Crystal; Symmetry; Case; Theory; Remark; Result
Sr2ScTaO6; P4/mmm; in the unit cell of Ba2ScTaO6; GGA-PBEsol; without LO-TO splitting; top zone-centre optical mode 790 cm-1
AsSeCl; P3m1; -; PET-OMat-S+D3(BJ) (machine-learned potential); -; "Hill shear modulus 14.48 GPa; Young's modulus E in the Hill approximation 36.28 GPa; elastic tensor component C11 77.52 GPa; elastic tensor component C12 20.72 GPa; elastic tensor component C13 10.54 GPa; elastic tensor component C33 23.00 GPa"